Calculated properties

Cd$_2$HgZnS$_4$ (cadmium mercury zinc sulfide) in P3m1, -0.8% equibiaxial strain in (0001) / Stillinger-Weber (force field) / strain energy 1.345 meV per atom / average in-plane stress (tensile positive) -1.171 GPa
Ni$_4$SiGe$_3$ in Pmn2$_1$, ε_[001] = -1.5%, uniaxial / r2SCAN (remark: doubtful) / strain energy 1.109 meV per atom
GeSn$_5$N$_8$ in F$\bar{4}$3m, ε_[001] = -3%, uniaxial / r2SCAN / strain energy 8.078 meV per atom / tension-positive uniaxial stress -6.510 GPa
MgZnO$_2$ (magnesium zinc oxide) in Cmmm, +0.8% equibiaxial strain in (001) / r2SCAN / strain energy 0.689 meV per atom / average in-plane stress (tensile positive) 1.132 GPa
HgZn$_3$Te$_4$ (mercury zinc telluride) in Amm2, -3% [010] uniaxial strain, lateral dimensions fixed / Stillinger-Weber (force field) / strain energy 7.146 meV per atom / tension-positive uniaxial stress -2.653 GPa
B20 CoSi in P2$_1$3, +1% equibiaxial strain in (001) / GFN1-xTB (tight binding) / strain energy 2.381 meV per atom / average in-plane stress (tensile positive) 3.253 GPa
GdGa in Cmcm, -0.5% biaxial strain in the (001) plane / PET-OMat-S (machine-learned potential) / strain energy 0.429 meV per atom / average in-plane stress (tensile positive) -0.546 GPa
Pt-Ni compound PtNi$_3$ in C2/m, ε_[010] = +1%, uniaxial / SevenNet-0 (machine-learned potential) / strain energy 0.835 meV per atom / tension-positive uniaxial stress 2.091 GPa
Ba$_2$LaNbO$_6$ (barium lanthanum niobium oxide) in C2/m, -1.2% equibiaxial strain in (001) / PET-OMAD-S (machine-learned potential) / strain energy 1.758 meV per atom / average in-plane stress (tensile positive) -1.492 GPa
Sc-Hf-Nb compound ScHf$_2$Nb in Pmm2, +0.75% equibiaxial strain in (001) / MACE-MPA-0 (machine-learned potential) / strain energy 1.228 meV per atom / average in-plane stress (tensile positive) 1.235 GPa
GaAlP$_2$ (gallium aluminum phosphide) in P$\bar{4}$m2, (110) plane strained biaxially by +2.4%, remaining dimensions unchanged / rSCAN / strain energy 14.36 meV per atom / average in-plane stress (tensile positive) 4.520 GPa
SnSi$_2$O$_6$ in C2, +0.8% equibiaxial strain in (001) / PBEsol / strain energy 0.061 meV per atom / average in-plane stress (tensile positive) 0.432 GPa